At the PBE0-D3(BJ)/SMD//B3LYP-D4 level, the aqueous cleavage of the Si-N bond of Si(NH2)3-N(SiH3)2 (a cluster model of silicon nitride) by water (helped by NH4⁺) (3 further explicit waters, etchant at 1 mol/L, associative path) (remark: this method missed its lab check) shows a Gibbs energy of the seventh transition state relative to the separated reactants (Si-N breaks, 25 °C) of 22.3 kJ/mol and a G(product complex) − G(separated reactants) at 25 °C of -61.9 kJ mol⁻¹. According to ωB97M-V/C-PCM//B3LYP-D4, the aqueous cleavage of the Si-N bond of Si(NH2)3-NH2 (a cluster model of silicon nitride) by water (helped by H2PO4⁻) (3 further explicit waters, etchant at 1 mol/L, associative path) (remark: this method missed its lab check) has a Gibbs energy of the seventh transition state relative to the separated reactants (Si-N breaks, 25 °C) of -6.5 kJ/mol and a G(product complex) − G(separated reactants) at 25 °C of -55.1 kJ mol⁻¹. At the ωB97M-V/SMD//B3LYP-D4 level, the aqueous cleavage of the Si-N bond of Si(NHSiH3)F2-NHSiH3 (a cluster model of silicon nitride) by water (helped by H3PO4) (3 further explicit waters, etchant at 1 mol/L, associative path) (remark: this method missed its lab check) shows a Gibbs energy of the seventh transition state relative to the separated reactants (H transfer, 25 °C) of 28.2 kJ/mol, a Gibbs free energy change ΔG from the free reactants to the 7th intermediate (adduct) at 25 °C of -0.5 kJ mol⁻¹, a Gibbs energy of the eighth transition state relative to the separated reactants (Si-N breaks, 25 °C) of 23.2 kJ/mol and a G(product complex) − G(separated reactants) at 25 °C of -36.8 kJ mol⁻¹.